At the RPBE//r2SCAN+rVV10 level, the reaction Al* + 3 F* + Hhfac(g) → Al vacancy + AlF2(hfac)(g) + HF(g) at a top Al atom (originally bonded to 5 F) on five-coordinate site of α-AlF$_3$(01$\bar{1}$2) (cell area 1.92 nm²) (remark: r2SCAN+rVV10 missed its lab check on which materials etch) shows an overall reaction energy per atom removed of 2.58 eV.